Task: estimate the r²SCAN+rVV10 result for a Pca2_1 ZrO₂ (111) slab in vacuum (8 cation layers) (polar axis c, with 1 × (F⁻ added on the positive face and O replaced by F on the negative face) per 46 Å² cell) (remark: not checked against measurements).
Answer: deviation of the cation interplanar spacing d_7,8 from its bulk value (planes indexed from the surface with positive polarization charge) -0.4 %

Q: What does r²SCAN+rVV10 give for a Pca2_1 Hf₀.₅Zr₀.₅O₂ (101) slab in vacuum (8 cation layers) (polar axis c, Hf and Zr in alternate planes, with 1 × (O replaced by 2 F) on each face per 37 Å² cell) (remark: not checked against measurements; it may have no barrier to the lower form; only metastable)?
A: The deviation of the cation interplanar spacing d_7,8 from its bulk value (planes indexed from the surface with positive polarization charge) is -8.2 %.